First-principles data

* amorphous In-Ga-Zn oxide (In:Ga:Zn = 2:3:1), Ga atom (bonded to 4 O at 1.82 to 1.87 Å) (the lower in coupling of 2 such), defect-free, quenched sample 5: LAK on r²SCAN geometries (remark: such values missed their lab check; a learned potential made the glass) quadrupole interaction constant C_Q of the ⁷¹Ga nucleus -11.0 MHz
* amorphous phase of In-Ga-Zn-O with 3:2:1 cation stoichiometry, Ga atom (bonded to 4 O; 3.40 Å from the defect) at interstitial H (charge -1; as H on metal; nearest metals Ga at 1.6 Å, Zn at 1.8 Å, Ga at 2.9 Å, Ga at 3.2 Å and In at 3.4 Å): LAK on r²SCAN geometries (remark: such values missed their lab check; a learned potential made the glass; usually not the lowest form at this charge) quadrupole interaction constant C_Q of the ⁷¹Ga nucleus 25.2 MHz
* amorphous Ga-Zn oxide (Ga:Zn = 1:2), Ga atom (neighbours O at 1.84, 1.86 and 1.87 Å; H at 1.66 Å; nearest metal Zn at 2.71 Å; 1.66 Å from the defect) at an O vacancy holding one H (charge +1; as H on metal; the missing O was bonded to 1 Ga and 2 Zn; nearest metals Ga at 1.7 Å, Zn at 1.9 Å, Zn at 3.3 Å, Zn at 3.3 Å and Ga at 3.3 Å): r²SCAN (remark: such values missed their lab check; a learned potential made the glass) quadrupole interaction constant C_Q of the ⁷¹Ga nucleus -16.5 MHz, electric field gradient asymmetry parameter 0.83
* a-GaZnO (Ga:Zn = 5:1), Ga atom (bonded to 4 O; 2.81 Å from the defect) at an O vacancy (charge 0; the missing O was bonded to 2 Ga and 1 Zn; nearest metals Ga at 1.4 Å, Ga at 1.6 Å, Zn at 2.3 Å, Ga at 2.8 Å and Ga at 3.2 Å): r²SCAN (remark: such values missed their lab check; a learned potential made the glass) quadrupole interaction constant C_Q of the ⁷¹Ga nucleus 23.9 MHz, electric field gradient asymmetry parameter 0.82